* tetragonal WPd2Ag (space group P4/mmm), substitutional gold on the silver site (Au_Ag), 12.5% Au: r2SCAN+SOC electronic density of states near the Fermi level (within about 0.4 eV) 0.523 states/eV per atom
* (010)-oriented monoclinic Sr5Si4 surface (space group C2/m), 7.2 Å film: DFT (r2SCAN) work function Φ 3.17 eV